First-principles data

## tetragonal Fe2CoPd9 in P4/mmm, No. 123
SevenNet-l3i5 (machine-learned potential) results
average volume per atom: 14.8 Å^3/atom